With r2SCAN+rVV10, we obtain for a surface Ta atom (bonded to 3 N, and to Cl of the adsorbate; level with the adsorbate-free surface's top heavy atom; one of 6 alike) beside reacted MoCl5 (split into Cl2Mo (on Ta) and 3 × Cl (on Ta)) on bare θ-TaN(0001), ending in Ta (coverage 1.12 per nm²) (remark: the surface is metastable, as it has a lower form; other products may be lower) a length of the shortest tantalum–nitrogen bond of 2.21 angstrom, a maximum Ta–N bond length of 2.24 angstrom and a distance from surface Ta to the bonded Cl atom of the adsorbate of 2.46 angstrom.